Formula, Space group, Case, Method, Remark, Result
Zn₂NaRbAs₂, #164, fixed RbNaZn₂P₂ cell, DFT-HSE06, -, calculated smallest direct gap 1.288 eV
Mo₃Ti₃N₄, #99, -, PBEsol+DMFT, -, largest lasting moment of a d shell in the paramagnet 0.237 μB; largest instantaneous moment of a d shell 1.788 μB; mass enhancement of the quasiparticles 1.165
NaScSe₂, #160, -, DFT-PBEsol, -, volume 24.9 Å³/atom
Na₃TeO₃F₃, #146, under an applied pressure of 6 GPa, MACE-MPA-0+D3(BJ) (machine-learned potential), without LO-TO splitting, highest zone-center phonon frequency 781 cm-1
Ir₄ErSr, #216, -, DFT-HSE06, "doubtful: the run may have ended in a false, metastable or unconverged electronic or spin state", net magnetic moment 0.42 μB/atom
CoTa₄Si, #97, "uniaxial [110] strain of +1.6%, laterally clamped", DFT-PBEsol, without LO-TO splitting, highest zone-center phonon frequency 423 cm-1
Mo₂VTi₂, #166, -, DFT-PBEsol, -, density of states within about 0.2 eV of the Fermi level 1.267 states/eV per atom; shear modulus (Hill average) 53.47 GPa; Young's modulus (Hill average) 146.2 GPa; elastic constant C11 248.2 GPa; elastic constant C12 155.7 GPa; elastic constant C13 142.5 GPa
Nb₂CuSb₃, #115, +1.5% strain applied along the [001] axis, MN12-SX, -, calculated band gap 0.00 eV
Y₃LaSb₂Se₂, #6, (100) plane strained biaxially by -0.5%, DFT-HSE06, -, "density of states within about 0.2 eV of the Fermi level 0.324 states/eV per atom; energy relative to the unstrained cell 0.445 meV/atom; mean in-plane stress, positive in tension -0.519 GPa"
magnesium orthovanadate, #64, (001) plane strained biaxially by +1%, DFT-r2SCAN, -, longest distance from V to its first shell of neighbours 1.794 Å; strain normal to the (001) plane -0.694 %
Pd₃TaTi₂Ge₃, #38, -, DFT-r2SCAN, doubtful, phonon-limited resistivity at 300 K 82.0 μΩ cm
AuPtAg₂Ba, #107, -, rMS-RPBEl, -, density of states within about 0.2 eV of the Fermi level 0.329 states/eV per atom
NaRb2TlF6, R-3, -0.75% biaxial strain in the (0001) plane, DFT-r2SCAN, -, static dielectric constant 8.7
Sc2MgO4, R3m, -, SevenNet-l3i5 (machine-learned potential), -, volume 12.5 Å³/atom
Hg₃K₆O, #12, under an applied pressure of 1 GPa, DFT-HSE06, -, calculated band gap 0.00 eV
Al₃Ti₄, #191, under +1.5% shear between [11̄00] and [0001], DFT-r2SCAN, -, mean distance to the nearest neighbour 2.569 Å; shortest distance from Al to its first shell of neighbours 2.574 Å; longest distance from Al to its first shell of neighbours 2.909 Å
BeHg3TeS3, R3m, -, DFT-PBEsol, -, volume 24.1 Å³/atom
Au₈SF₆, #148, -, DFT-r2SCAN, -, volume 16.2 Å³/atom
RhIr₂Mg₆, #164, -, LDA (VWN), -, density of states within about 0.2 eV of the Fermi level 0.337 states/eV per atom
Bi₂SnAu₂, #11, -, DFT-r2SCAN, -, bulk modulus 47 GPa
AgLaTe, #129, -0.75% strain applied along the [100] axis, DFT-r2SCAN, -, lattice constant c 8.980 Å; density 6.983 g/cm³; mean distance to the nearest neighbour 3.210 Å; shortest distance from La to its first shell of neighbours 3.241 Å; longest distance from La to its first shell of neighbours 3.349 Å; mean transverse strain 0.291 %
ZrCu₂Se₃, #12, -, DFT-r2SCAN, without LO-TO splitting, highest zone-center phonon frequency 272 cm-1
Mg3CdO4, Pmmm, -0.75% uniaxial strain along [100], r2SCAN+D3(BJ), -, lowest optical phonon at the zone centre (negative if imaginary) 127.8 cm⁻¹; mean electronic relative permittivity 3.549; long-wavelength refractive index (mean over directions) 1.884
Pd₄TeSe₇, #156, -, PET-OMAD-S (machine-learned potential), -, bulk modulus 71 GPa
Pb4PBiO, I4mm, -, DFT-HSE06, without LO-TO splitting, highest zone-center phonon frequency 325 cm-1
Ra2SeF2, I4/mmm, -, DFT-r2SCAN, without LO-TO splitting, highest zone-center phonon frequency 257 cm-1
In₄SbPBi₂, #82, (001) plane strained biaxially by +3%, vdW-DF3-opt2, -, "energy relative to the unstrained cell 9.244 meV/atom; mean in-plane stress, positive in tension 1.379 GPa"
AgCoNb, #194, -, rVV10, -, net magnetic moment 0.34 μB/atom
Ge₂N₂O, #36, -, DFT-PBEsol, -, bulk modulus 79 GPa
MgRaPH, #156, (0001) plane strained biaxially by -0.5%, r2SCAN+D3(BJ), without LO-TO splitting, highest zone-center phonon frequency 1046 cm-1
P₂Se, #11, (001) plane strained biaxially by +1.5%, rVV10, -, lowest optical phonon at the zone centre (negative if imaginary) 58.29 cm⁻¹
Al₆NiCo₃Ti₂, #107, under an applied pressure of 3 GPa, DFT-HSE06, -, volume 12.6 Å³/atom